DFT results

With PBEsol, we obtain for the Ge<sub>2</sub>SbTe<sub>4</sub> (110) surface in C2/m (3.9 Å thick) a surface energy of 0.27 J/m2.